Simulation summary

HfTiO4 (C2/m), C2/m order with 75% unlike pairs | HSE06 (remark: doubtful: it includes the strain energy of another functional's geometry) | relative energy taking the C2/m atomic ordering with 25% unlike-species pairs as zero: -21.13 meV per atom